Simulation summary

r²SCAN predicts that AlInBi₄Se₈ [P2/m] (under uniaxial strain of -1% in the [100] direction) has a longest distance from In to its first shell of neighbours of 2.832 Å and a mean transverse strain of 0.439 %.